crystal of WSe2 with niobium doping of 10^18.5 per cm³, thermally annealed at 675 °C following 800 °C growth at anion share 0 under hydrogen at 10^−4 bar by VASP (PBEsol with hybrid band edges) => log10 of the holes per cm³ 17.77, acceptor level 0.139 eV, log10 of the solubility per cm³ 20.34, supersaturation -0.820 eV
TlLiO2 [R-3m] by r2SCAN => electronic permittivity by r2SCAN 4.73
TiN on 1.8 nm HfO2 and 0.74 nm SiO2, oxygen plane with 1 N by VASP (PBE) => threshold voltage -0.325 V, channel charge 16.2 10¹²/cm², effective work function 3.88 eV
yttrium oxide bromide (YOBr) [P4/nmm] by r2SCAN+rVV10 => magnetic moment 0.00 μB per atom
Nb-doped (10^20.6 cm⁻³) WS2 alloyed with 20% MoS2 and grown at 700 °C with an anion share of 0.8 by our DFT code (r2SCAN) (remark: an upper limit) => log10 of the compensating charge per cm³ 12
SiC: 4H-SiC with 4 C and 1 H added, structure 4216fd by r2SCAN => energy from the start -0.29 eV
Rb2KLaF6 [P21/c] by r2SCAN => density 3.63 g/cm³, energy above competing phases 43 meV/atom, cohesive energy 4.68 eV/atom
Heusler InAg2Sc (110) by PBE => work function 4.15 eV
(Ba, O) defect pair in the Ga17In19N36 layer (d = 20 nm) by HSE06 with charge correction => level above the valence edge 0.6772 eV
Cd2Pd11Ba4 [R-3m] by r2SCAN => volume 21.8 Å³ per atom
V2Si2O9 [C2/c] by DD-r2SCANH => calculated band gap 4.74 eV
matlockite-type strontium fluoride iodide by r2SCAN => magnetic moment 0.00 μB per atom
Al4AsSb3 on GaSb at +0% strain, cation first by VASP (LAK) (remark: positive if it keeps its carrier in the second material) => valence band offset 0.553 eV, conduction band offset 0.0159 eV
Al2Mg2O5 [P-3m1] by r2SCAN => electronic permittivity by r2SCAN 2.94
TiMo4B2Sb [I4/mcm] by a learned potential, which relaxed it where DFT didn't => volume, as a learned potential alone relaxes it 13.60 Å³ per atom, formation energy, as a learned potential alone relaxes it -0.282 eV per atom, energy above rivals, as a learned potential alone relaxes it 130 meV per atom
ordered Mg0.5Zn0.5CrO4 [C2/m] by r2SCAN => volume 12.0 Å³ per atom
PtMg2K (010) [Cmcm] by r2SCAN+rVV10 => surface energy 0.36 J/m²
half-Heusler PbAuY by r2SCAN => formation energy -0.82 eV per atom
BPSe2S2 [C2], Be on B's site by the study of a defect (r2SCAN+rVV10, against HSE06's band edges, with one trapped carrier's self-interaction removed) => defect's formation energy in mid-gap, under the growth that favours it 0.34 eV
crystal of ZnTe grown at anion share 0.2 and a temperature of 1000 °C, with lithium doping of 10^19.7 per cm³ by VASP (PBEsol) => log10 of the holes per cm³ 19.43, acceptor level 0.0447 eV, log10 of the compensating charge per cm³ 18.9, log10 of the solubility per cm³ 21.09, supersaturation -0.259 eV
Si: silicon with 1 Sb added and 3 Si removed, in charge state +1, structure 5584c5 by our DFT code (PBEsol) => energy from the start 0.00 eV
MoC electrode on the HfO2/SiO2 bilayer (1.2 nm/0.4 nm) with 1 N at the O plane and 2 Al at the cap plane by our DFT code (r2SCAN) => threshold voltage 0.146 V, channel charge 13.5 10¹²/cm², effective work function 4.33 eV
MgCa2H6 [P-3m1] by r2SCAN => formation energy -0.49 eV per atom
AlN:Mg,In ([Mg] = 10^16.2 cm⁻³, [In] = 10^19 cm⁻³) grown at 700 °C with anion share 1 by VASP (PBEsol with hybrid band edges) => acceptor level 1.22 eV
OsZrP [P-62m] by r2SCAN => formation energy -1.01 eV per atom
ordered Rb0.5K0.5SrF3 [Pmc21] by r2SCAN => formation energy -3.65 eV per atom
L11 PtCu [R-3m] by r2SCAN => volume 13.6 Å³ per atom
GdKO2 [R-3m] by r2SCAN => mean surface energy of the equilibrium shape 0.64 J/m², share of the equilibrium shape on its main form of face 86 %, flatness of the equilibrium shape 1.07, elongation of the equilibrium shape 1, sphericity of the equilibrium shape 0.84, formation energy of a 5 nm particle -2.821 eV per atom
Be-doped (10^17.4 cm⁻³) GaAs alloyed with 32% AlAs and grown at 700 °C with an anion share of 0.5 by our DFT code (r2SCAN) (remark: an upper limit) => log10 of the compensating charge per cm³ 12
UBiLaO6 [P3m1] by r2SCAN => volume 14.2 Å³ per atom
InO2H2F [Cc] by r2SCAN => volume 10.6 Å³ per atom
AlCoBi2O6 [R3] by r2SCAN+U => formation energy -1.77 eV per atom